Cd4Se3S (Pm-3m), +2% biaxial strain in the (001) plane; PET-OMAD-S (machine-learned potential); energy relative to the unstrained structure 7.191 meV per atom; average in-plane normal stress (+ tensile, − compressive) 2.492 GPa
TiNbCo4Al2 (Pmm2); PET-OMat-S (machine-learned potential) (remark: without LO-TO splitting); ω_max(Γ) 404 cm^-1
Sc6CdB2Sb (P4/mmm); PBE; N(E) within ~0.2 eV of EF 0.731 states/eV per atom
ScInAl2N4 (Pm), under uniaxial strain of +1.2% in the [010] direction; revPBE; computed energy band gap 2.2 eV
scheelite-type sodium pertechnetate; SevenNet-0 (machine-learned potential); ΔEf -1.6 eV atom⁻¹
Ta2O5 (tantalum pentoxide) (Pmm2), under uniaxial strain of +1.5% in the [010] direction; PBEsol; hole effective mass mh* harmonically averaged over directions 1.854 mₑ; energy relative to the unstrained structure 1.819 meV per atom; uniaxial stress (tension positive) 3.358 GPa
MgHfSi2O7 (C2), +2.4% biaxial strain in the (010) plane, other dimensions held; PBEsol; hole effective mass mh* harmonically averaged over directions 2.598 mₑ
Ni2Cu9As3 (Amm2); PBE; computed Eg sampled on the k-grid (possibly larger than the full-zone gap, set to 0 when less than 0.1 eV) 0.00 eV